DFT results

| crystal | case | theory | remark | result |
|---|---|---|---|---|
| freestanding (011)-oriented ZrO$_{2}$ thin film 8 cation layers thick, cut from the ferroelectric orthorhombic Pca2_1 phase | polarization along the c axis, (1×2) surface cell, 1 O²⁻ added to the positive side and 1 removed from the negative side per 76 Å² | LDA on r2SCAN+rVV10 geometries | not checked against measurements; rough, as the bare film leaves this phase | reaction energy per pair of charges placed on the surfaces, relative to the clean slab (negative if favourable) 2.342 eV |
| freestanding (011)-oriented HfO$_{2}$ thin film 8 cation layers thick, cut from the ferroelectric orthorhombic Pca2_1 phase | polar axis [001], coverage of 1 H$_{2}$O per 37 Å² on each face, with 1 H⁺ per 37 Å² shifted from the positive face to the negative face | LDA on r2SCAN+rVV10 geometries | not checked against measurements; rough, as the bare film leaves this phase | total adsorption energy E$_{ads}$ of H$_{2}$O per cell, referenced to the clean film (negative = exothermic) -3.439 eV |
| freestanding (001)-oriented Hf$_{0.5}$Zr$_{0.5}$O$_{2}$ thin film 12 cation layers thick, cut from the ferroelectric orthorhombic Pca2_1 phase | polar c axis, layer-by-layer Hf/Zr ordering, OH⁻ and H⁺ adsorbed on the positive and negative faces respectively, each at 1 per 26 Å² | r2SCAN+rVV10 | not checked against measurements; rough, as the bare film leaves this phase | ΔE per surface charge pair added by H$_{2}$O uptake, vs. the bare slab (negative if favorable) -2.056 eV |
| unsupported (0001) nanosheet of 3 cation layers taken from the wurtzite polymorph of GaN (P6_3mc) | 2×2 cell, with 1 × (N³⁻ added on the positive face and N³⁻ taken off on the negative face) per 35 Å² cell | PBEsol on r2SCAN+rVV10 geometries | not checked against measurements; unsure, as the film's gap is nearly or fully closed in r2SCAN+rVV10; rough, as the bare film leaves this phase | reaction energy per pair of charges placed on the surfaces, relative to the clean slab (negative if favourable) 3.626 eV |